r²SCAN run on Al3Sc [Pm-3m], Cl trapped at a vacancy of Al, Cl next to 8 Al and 4 Sc (remark: not checked against measurements) finished: interstitial Cl–vacancy binding energy without zero-point correction (positive = attractive) = 3.42 eV, E_bind(Cl_i–vacancy) incl. ZPE (attraction positive) = 3.44 eV